compound	space group	system	method	remark	result
rhombohedral LaInSe2	#160	-	PBEsol	-	elastic constant C13 28.14 GPa; elastic constant C33 44.97 GPa; elastic constant C44 16.16 GPa; Poisson's ratio (Hill average) 0.327; longitudinal speed of sound in a polycrystal 3.140 km/s; transverse speed of sound in a polycrystal 1.591 km/s
Al5P3As2	I-4m2	-	LDA	-	formation energy -0.54 eV per atom
Ca2SSe	R3m	-	BLYP	-	volume 26.1 Å³ per atom
Ca2HfZrP4	P2/m	-	MS-PBEl	-	formation energy -1.29 eV per atom
tetragonal MgHgZn2Te4	#82	-	HSE06	-	computed smallest direct gap 1.699 eV
cubic TiIrAgGa	#216	cell parameters taken from TiIrCuGa	MS0	-	density of states within about 0.2 eV of the Fermi level 0.692 states/eV per atom; mean Fermi velocity 3.452 10⁵ m/s
rhombohedral Mg2Cu3As	#166	-	PBEsol	-	volume 14.7 Å³ per atom
trigonal Ge2SnS2Te	#156	-	r2SCAN	-	hole mass (harmonic mean over directions) 0.371 m_e
tetragonal TaVCu6Zn4	#139	+2.4% [110]/[001] shear strain	PET-OMAD-S (machine-learned potential)	without LO-TO splitting	highest zone-center phonon frequency 260 cm⁻¹
Sn2O3	P21/c	-	MACE-MPA-0 (machine-learned potential)	-	formation energy -1.59 eV per atom
Ti3Cu2	I4/mmm	at 4 GPa	EAM (force field)	without LO-TO splitting	highest zone-center phonon frequency 303 cm⁻¹
rhombohedral GaAlB2N4	#160	-	LDA	doubtful: it includes the strain energy of another functional's geometry	formation energy -1.27 eV per atom